DFT results

Task: estimate the LDA result for the (010) facet of CsHS<sub>2</sub>O<sub>7</sub> in P-1 (7.6 Å thick film) (remark: doubtful: it includes the strain energy of another functional's geometry).
Answer: E<sub>surf</sub> 0.1 J m-2

Q: What does HSE06+D3 give for Sn<sub>2</sub>PtSe<sub>5</sub>S in Cm?
A: The density is 6.464 g/cc, the avg. NN distance r<sub>NN</sub> is 2.549 Å, the cell parameter a is 13.93 Å, the b lattice parameter is 3.742 Å, the length of lattice vector c is 8.783 Å and the β angle of the conventional unit cell is 105.3 °.

Q: What does r2SCAN give for Cu substituting for Fe (next to 8 Fe) in Mn7Fe9 in Pm-3m (1 in 18)?
A: The density of states within about 0.4 eV of the Fermi energy is 1.038 states/eV per atom, the spin polarization ratio near the Fermi energy is 32.03 %, the M<sub>tot</sub> per cell is 56.34 μB and the maximum local spin moment is 2.499 μB.

Task: estimate the HSE06 result for the (110) surface of La2Rh2Ga in Cmce (7.6 Å film).
Answer: electron work function 3.0 eV

Task: estimate the r2SCAN result for a neutral S self-interstitial in Ni<sub>6</sub>AgS<sub>8</sub> in R-3 (supercell of 30 atoms).
Answer: displacement d<sub>max</sub> of the most displaced host atom 1.438 Å

Task: estimate the r2SCAN+SOC result for Y at the Sc position in Sc<sub>3</sub>Pt<sub>3</sub>CuGe<sub>2</sub> in P31m (substitution level 1/9) (remark: doubtful: it includes the strain energy of another functional's geometry).
Answer: substitutional energy 0.0 eV

Q: What does r2SCAN give for the (001) facet of BaSe<sub>3</sub> (barium triselenide) in Cmcm (8.8 Å thick film)?
A: The VBM depth below vacuum is 4.5 eV.

Q: What does PBEsol give for the (100) facet of V<sub>7</sub>Si in I4/mmm (4.2 Å thick film)?
A: The electron work function is 4.6 eV.